DFT results

Crystal & Case & Method & Remark & Result \\
\hline
clean Mo(110) & C atom (in C2H6Si; bonded to 3 H and Si) of the adsorbed product of the step SiMe3* → SiMe2* + Me* (earlier: SiMe3(NMe2) dissociates at its bond to NMe2), 0.89 nm⁻² coverage & RPBE ΔSCF on r2SCAN+rVV10 geometries & not checked against measurements; the product may have lower forms & core-level C 1s binding-energy shift (relative to C bonded to 3 H and Si in gaseous SiMe3(NMe2), after adding the adsorbate-free surface's work function) -1.25 eV \\
(30-31)[1-210] symmetric tilt grain boundary in hcp Re & - & r2SCAN & may depend on the cell's size & radius of the largest interstitial hole, to the nearest nucleus 2.16 Å \\
an isolated pair of neutral H and Hg atoms & lowest electronic state found, head-on collision, by centre-of-mass energy & scalar-relativistic Hartree-Fock & not checked against measurements & distance of closest approach (at 1000 eV) 0.2277 Å; distance of closest approach (at 3000 eV) 0.1327 Å \\
baddeleyite (zirconia) & Ti incorporated on the Zr sublattice, lowest formation energy configuration for each q & r2SCAN & the supercell may bias an open shell's anisotropy; not checked against measurements & slope of the formation energy with tensile biaxial strain in the (001) plane (charge -2, Fermi level at the valence band top) -68 meV/%; slope of the formation energy with tensile strain under uniaxial stress along [100] (charge -2, Fermi level at the valence band top) -90 meV/% \\
dried amorphous SiO2, with strained, exposed Si and 1.4 free OH per nm² & MoCl5 adsorbed on a full inhibitor layer of butanethiol (bound by BuSH → C4H9S* + H*; 0.7 per nm²), 1.45 nm² cell & HSE06-D3(BJ)//r2SCAN+rVV10 & not checked against measurements; one patch of a glass that a learned potential made; the slab has a lower form & molecular adsorption energy (negative if bound) -1.04 eV \\
wurtzite-type GaN with zinc substituted on 16.7% and tin on 16.7% of the cation sites & zero external stress, random alloy modelled by one Ga₃₂Zn₈Sn₈N₄₈ SQS, no domain walls & LDA & not checked against measurements; the gap is narrow, which makes responses unsure & piezoelectric constant e33 0.97 C/m²; piezoelectric constant e31 -0.52 C/m²; piezoelectric constant e15 -0.35 C/m²; piezoelectric constant e31,f of a clamped film -0.80 C/m² \\
low-density amorphous structure of InGaZnO₄ at 5.24 grams per cubic centimetre & O atom (bonded to 3 In and 1 Zn; 2.75 Å from the defect) at an O vacancy holding two H (charge +2; as one H on metal and a hydroxyl; the missing O was bonded to 2 In and 2 Zn; nearest metals Zn at 1.9 Å, Zn at 2.0 Å, In at 2.3 Å, In at 2.7 Å and Ga at 3.5 Å) & LAK on r2SCAN geometries & such values missed their lab check; a learned potential made the glass & quadrupole coupling C_Q of ¹⁷O 2.92 MHz \\
rock salt magnesium oxide & interstitial K atom & r2SCAN & - & distance from the K atom to its nearest neighbour, Mg (charge +1) 2.13 Å \\
gaseous HO2⁺ & triplet, cation of: hydroperoxyl radical & ωB97M-V//ωB97X-D3(BJ) & the singlet is spin-contaminated, so the true gap may differ much & electronic energy of the singlet relative to the triplet 0.27 eV \\
clean monoclinic HfO₂(001) surface & C atom (bonded to 2 H, C and S) of intact adsorbed EtSH, 0.95 nm⁻² coverage & r2SCAN ΔSCF on r2SCAN+rVV10 geometries & not checked against measurements; the surface is metastable, as it has a lower form; at best metastable, as a reacted form is lower & core-level C 1s binding-energy shift (relative to C bonded to 2 H, C and S in gaseous EtSH) -0.54 eV; initial-state part of the C 1s shift (relative to C bonded to 2 H, C and S in gaseous EtSH) 0.79 eV; final-state (screening) part of the C 1s shift (relative to C bonded to 2 H, C and S in gaseous EtSH) -1.33 eV \\
amorphous Ta₂O₅ surface bearing 4.7 OH groups per nm² & bis(ethylcyclopentadienyl)ruthenium adsorbed on a full inhibitor layer of (dimethylamino)trimethylsilane (bound by SiMe3(NMe2) + H* → SiC3H9* + C2H7N; 3.9 per nm²), less one molecule per cell,, simulation cell cross-section 1.27 nm² & transition-state theory on HSE06-D3(BJ)//r2SCAN+rVV10 & not checked against measurements; crowded by its periodic images; one patch of a glass that a learned potential made; the slab has a lower form; with estimated vibrations & Arrhenius activation energy of molecular desorption (250 °C) 0.68 eV; log10 of the rate constant of molecular desorption in s⁻¹ (150 °C) 10.1; log10 of the rate constant of molecular desorption in s⁻¹ (250 °C) 11.7; log10 of the rate constant of molecular desorption in s⁻¹ (350 °C) 12.7 \\
polar orthorhombic (Pca21) ZrO2 with Dy on 12.5% of the cation sites and compensating vacancies on 3.12% of the O sites & stress-free, one quasi-random Zr28Dy4O62 cell, single domain, axis 1 the long one and 3 along the polarization as counted from fluorite & HSE06 & not checked against measurements; a more distorted form of the stress-free polar phase is lower & elastic constant C11 325 GPa; elastic constant C22 369 GPa; elastic constant C33 382 GPa; elastic constant C23 132 GPa; elastic constant C13 106 GPa; elastic constant C12 131 GPa \\
clean Si0.5Ge0.5(001)-2×1 & band of the antisymmetric Si-H stretch of SiH3 bonded to Si (one mode per cell) at the reacting site after the step SiH4(g) → SiH3* + H* (at the two atoms of one dimer (bare Si and bare Si)), supercell cross-section 2.5 nm² & PBEsol & not checked against measurements; the product may have lower forms; rough, from few k-points & infrared intensity (per cell, summed over both in-plane directions) 96 km/mol \\
otherwise H-covered 4H-SiC(000-1) & reaction C2H4(g) → C2H4* (addition to dangling bonds; one C atom bonds to each site) at two neighbouring top atoms (bare C and bare C), periodic surface cell, 0.98 nm² & transition-state theory on ωB97M-V//r2SCAN+rVV10 & r2SCAN+rVV10 missed its lab check on barriers; a spin crossing wasn't calculated; its electronic state is in doubt & log10 of the rate of crossing the barrier in s⁻¹ (from the gas at 1 Torr, per free site, 1100 °C) 2.7; log10 of the rate of crossing the barrier in s⁻¹ (from the gas at 1 Torr, per free site, 1350 °C) 2.8; log10 of the rate of crossing the barrier in s⁻¹ (from the gas at 1 Torr, per free site, 1600 °C) 2.8 \\
bare NiSi(010), in the setting Pnma, whose b is the shortest axis & C atom (in C3H9Si; bonded to 3 H and Si; one of 3 alike) of reacted SiMe3F (split into C3H9Si (on Si) and F (on Si)), coverage 0.89 per nm² & PBEsol ΔSCF on r2SCAN+rVV10 geometries & its lab check passed, but had no case like this; the thin slab distorts; the surface is metastable, as it has a lower form; other products may be lower & core-level C 1s binding energy (from the Fermi level, calibrated to one measured line) 283.65 eV \\
gas-phase reaction In(NMe2)3 → InH(NMe2)2 + MeN=CH2 & - & ωB97M(2)//PBE0-D3(BJ) & not checked against measurements & activation enthalpy at 298 K (one step) 163.0 kJ/mol \\